- Mo3Rh (Pm-3n): MVS DOS within ~0.4 eV of EF 1.161 states/eV per atom
- hexagonal SnCo3Ge2 (P6/mmm), neutral Co-on-Sn antisite defect, 36-atom host supercell: DFT-r2SCAN DOS within ~0.4 eV of EF 0.497 states/eV per atom, spin polarization near the Fermi level -11.14 %, net μ_spin per cell 5.157 μ_B, largest local spin magnetic moment μ_spin 2.411 μ_B
- Hf4BiAsP2 (P-6m2), Ti substituting for Hf (3-fold site), 1 in 16: DFT-r2SCAN DOS within ~0.4 eV of EF 0.279 states/eV per atom
- orthorhombic La3Zn2Sn2 (Immm), neutral La vacancy (7-fold site), 35-atom host supercell: DFT-HSE06 DOS within ~0.4 eV of EF 0.604 states/eV per atom
- cubic perovskite BaNbO3 (Pm-3m), N substituting for O, 1 in 24: DFT-HSE06 DOS within ~0.4 eV of EF 0.223 states/eV per atom
- tetragonal ZrCoNiZn (I-4m2): DFT-PBEsol (remark: doubtful: the cells may differ in a second way, such as a distortion that only some of them made, so their differences needn't come from the stated change) DOS within ~0.4 eV of EF 0.722 states/eV per atom
- MnFe4Pt4Ni (P4mm): r²SCAN+SOC (remark: not the ground state) DOS within ~0.4 eV of EF 0.630 states/eV per atom, largest local spin magnetic moment μ_spin 3.851 μ_B, maximum absolute local orbital moment 0.061 μ_B
- hexagonal Ti7Co3 (P6_3mc), neutral Ti vacancy (site 3 of 3), 40-atom host supercell: DFT-PBEsol DOS within ~0.4 eV of EF 1.248 states/eV per atom
- TaVSi (P-62m): r²SCAN+D3(BJ) DOS within ~0.4 eV of EF 0.418 states/eV per atom, spin polarization near the Fermi level -23.59 %, largest local spin magnetic moment μ_spin 1.247 μ_B
- HfNi12Al3 (P4/mmm), Ag substituting for Ni (site 3 of 5), 8.33% Ag: MS-B86bl DOS within ~0.4 eV of EF 0.549 states/eV per atom, spin polarization near the Fermi level -27.93 %, net μ_spin per cell 1.604 μ_B, largest local spin magnetic moment μ_spin 0.344 μ_B
- tetragonal ZrCuGe (P4/nmm): DFT (LDA) DOS within ~0.4 eV of EF 0.403 states/eV per atom
- cubic V (Pm-3n), neutral interstitial O, 32-atom host supercell: DFT-PBEsol DOS within ~0.4 eV of EF 1.223 states/eV per atom
- orthorhombic BaMgAg (Pnma), In-on-Mg substitution, on 1 of 8 sublattice sites: MS0 DOS within ~0.4 eV of EF 0.650 states/eV per atom
- Au5AgSb (P4/mmm), neutral Sb vacancy, 28-atom cell: r²SCAN+rVV10 DOS within ~0.4 eV of EF 0.345 states/eV per atom
- trigonal Mg3Y3PdGa2 (P31m), neutral Ga-on-Mg antisite defect, 27-atom host supercell: rMS-RPBEl DOS within ~0.4 eV of EF 0.620 states/eV per atom
- tetragonal TiNi6Ge (P4/mmm), neutral Ni vacancy (next to 4 Ge and 8 Ni), 32-atom host supercell: DFT (LDA) DOS within ~0.4 eV of EF 0.571 states/eV per atom
- tetragonal Ti2ZnSn (P4/mmm), neutral Sn vacancy, 32-atom host supercell: optPBE-vdW DOS within ~0.4 eV of EF 0.942 states/eV per atom
- tetragonal NbWMo2Si8 (I4/mmm), neutral Si-on-Mo antisite defect, 24-atom host supercell: MS2 DOS within ~0.4 eV of EF 0.270 states/eV per atom
- Zr5Sb3Se (P63/mcm): DFT-r2SCAN DOS within ~0.4 eV of EF 0.558 states/eV per atom
- PdSe2 (Pa-3), W substituting for Pd, 1 in 8: DFT-PBEsol DOS within ~0.4 eV of EF 0.571 states/eV per atom
- orthorhombic HfZr2AlN (Cmcm): DFT-PBEsol DOS within ~0.4 eV of EF 0.579 states/eV per atom, G_Hill 95.31 GPa, Young's modulus E in the Hill approximation 235.8 GPa, highest zone-center phonon frequency of the computed cell 539.2 cm-1, energy relative to the composition-weighted average of Hf3AlN and Zr3AlN in their Cmcm forms 1.299 meV/atom, Voigt-Reuss-Hill Poisson ratio ν_VRH 0.237
- rhombohedral ordered Ge3.5Si2.5C (R3m), P-on-Ge substitution (site 7 of 7), 14.3% P doping: GFN1-xTB (tight binding) DOS within ~0.4 eV of EF 0.220 states/eV per atom
- monoclinic Ba2CaLaTe4 (P2/m): DFT-PBEsol DOS within ~0.4 eV of EF 0.338 states/eV per atom, G_Hill 21.80 GPa, Young's modulus E in the Hill approximation 55.51 GPa, Voigt-Reuss-Hill Poisson ratio ν_VRH 0.273, longitudinal wave velocity of the polycrystalline aggregate 3.555 km s⁻¹, polycrystalline shear wave velocity 1.987 km s⁻¹
- Fe4PdNi7 (P-1), neutral Pd-on-Fe antisite (next to 3 Fe, 8 Ni and 1 Pd), 24-atom cell: HSE12s DOS within ~0.4 eV of EF 0.243 states/eV per atom, spin polarization near the Fermi level -17.64 %, net μ_spin per cell 36.46 μ_B, largest local spin magnetic moment μ_spin 3.446 μ_B